Computed values

Crystal  System  Method  Remark  Activation energy relative to the separately adsorbed reactants [eV]
elementary step Hf(NH2)Cl4* + H* → Hf(NH2)Cl3* + HCl* on Hf/N-terminated HfN(100)  -  r2SCAN+rVV10//rev-vdW-DF2  the same calculation in rev-vdW-DF2 missed its lab check; the program warned about an electronic state; close to its periodic image, so may depend on the cell's size; freeing the products takes more than this barrier; only an estimate, as no saddle converged; a reactant or product has no intact minimum  2.33
reaction Ru(Me-amd)2* + H* → Ru(Me-amd)* + HMe-amd* on Ru(10-15)  HMe-amd: N,N'-dimethylacetamidine, Me-amd: N,N'-dimethylacetamidinate  RPBE//rev-vdW-DF2  the barrier may be far too high, as the path may not begin at the reactant's lowest pose  1.36
the reaction CCHCHCHCHCC* + O* → CCHCHCCHCC* + OH* on Mo(110)  -  optB88-vdW//rev-vdW-DF2  the same calculation in rev-vdW-DF2 missed its lab check  1.69
elementary step HI* + O* → OH* + I* on tetragonal MoSi2(112) with Si termination  -  RPBE//rev-vdW-DF2  the surface itself rearranges  0.04
reaction TiBr4* + SiCl3* → TiBr3* + SiBrCl3* on Si/Ti-terminated C54-TiSi2(131) (axes a < b < c)  -  RPBE//rev-vdW-DF2  close to its periodic image, so may depend on the cell's size; further bonds break past the saddle  1.36
CH2CHCO* + O* -> CHCHCO* + OH* on Co (0001)  -  rev-vdW-DF2  this method missed its lab check  1.10
reaction Rh(MeCp)(chd)* + O* → Rh(cyclo[CH2CHCHCHCHCH])(MeCp)* + OH* on Rh(111)  chd: 1,3-cyclohexadiene  rev-vdW-DF2  this method missed its lab check  1.22
H2* + Cl* → HCl* + H* on the aluminum-terminated (100) surface of RuAl  -  RPBE//rev-vdW-DF2  probably too high; only an estimate, as no saddle converged; the top lies below the separated reactants or products  1.43
IrF6* + AlH3* → IrF5* + AlH3F* on Ir(111)  -  rev-vdW-DF2  this method missed its lab check; a bond is so stretched that an adsorbate may be little more than its pieces; the barrier may be far too high, as the path may not begin at the reactant's lowest pose  0.41
reaction MoI* + H* → Mo* + HI* on Mo/N-terminated β-Mo2N(001)  -  optB88-vdW//rev-vdW-DF2  the same calculation in rev-vdW-DF2 missed its lab check; only an estimate, as no saddle converged  2.27
CH3CH* + O* -> CH3C* + OH* on W (110)  -  r2SCAN+rVV10//rev-vdW-DF2  the same calculation in rev-vdW-DF2 missed its lab check  1.24
reaction dmap* + H2O* → Hdmap* + OH* on Cu(111)  Hdmap: 1-dimethylamino-2-propanol, dmap: 1-dimethylamino-2-propoxide  RPBE//rev-vdW-DF2  -  0.22
surface step Al(CH3)3* + ScI3* → Al(CH3)3I* + ScI2* on the Al/Sc-terminated (111) face of Al3Sc  -  optB88-vdW//rev-vdW-DF2  the same calculation in rev-vdW-DF2 missed its lab check; the saddle is only one stage's, and another may be higher; DFT didn't follow the whole path; the top lies below the separated reactants or products  0.73
reaction Ni(dmap)* + H* → Ni* + Hdmap* on Ni/Si-terminated NiSi(111)  Hdmap: 1-dimethylamino-2-propanol, dmap: 1-dimethylamino-2-propoxide  r2SCAN+rVV10//rev-vdW-DF2  the same calculation in rev-vdW-DF2 missed its lab check; the saddle is only one stage's, and another may be higher; a much lower path may exist; DFT didn't follow the whole path  2.71
reaction SiF* + H* → HF* + Si* on Si-terminated Mo5Si3(110)  -  rev-vdW-DF2  this method missed its lab check  2.47
CH3N(CH3)CH2CN(CH3)CH3* + O* -> CH3N(CH2)CH2CN(CH3)CH3* + OH* on Ni (111)  -  r2SCAN+rVV10//rev-vdW-DF2  the same calculation in rev-vdW-DF2 missed its lab check; close to its periodic image, so may depend on the cell's size  1.20